Simulation summary

orthorhombic BiCu2AsS4 (Pmn21) | r2SCAN+D4 | theoretical band gap: 0.48 eV
monoclinic MgZn8GeF20 (C2/m) | HSE06 | theoretical band gap: 4.64 eV
orthorhombic Hf2O2N (Immm) | r2SCAN+D4 | theoretical band gap: 0.00 eV
monoclinic Hf8C3N4 (C2/m) | r²SCAN | theoretical band gap: 0.00 eV
ScHf2IrGe2 (Cmcm) | r²SCAN | theoretical band gap: 0.00 eV
monoclinic Ti2TaO6 (C2/m) | r2SCAN+U | theoretical band gap: 0.79 eV
rhombohedral Cd2In2Se5 (R3m), spin-unpolarized | r2SCAN+rVV10 | theoretical band gap: 0.18 eV
monoclinic ordered In0.5Ga0.5Te (P2/m) | HSE06 | theoretical band gap: 1.43 eV
rhombohedral NaTiO(OH)3 (R-3) | HSE06 | theoretical band gap: 7.05 eV
orthorhombic Sc2WO6 (P212121) | HSE06 | theoretical band gap: 4.60 eV
Cu2Hg2Be3SiTe8 (C2) | HSE06 | theoretical band gap: 0.66 eV
tetragonal CsNa3In4Te8 (P4/mcc) | r2SCAN+rVV10 | theoretical band gap: 1.05 eV